DFT results

Q: What does DFT-r2SCAN give for In2PdSn2 (P4bm, #100)?
A: The volume per atom is 24.2 Å^3/atom.

Task: estimate the r²SCAN+rVV10 result for lithium hexafluorophosphate (P21/c, #14).
Answer: volume per atom 11.0 Å^3/atom

Task: estimate the DFT-r2SCAN result for GeNiSr7 (P-6m2, #187).
Answer: volume per atom 45.2 Å^3/atom

Task: estimate the DFT-r2SCAN result for ThCoSi (P63/mmc).
Answer: volume per atom 19.3 Å^3/atom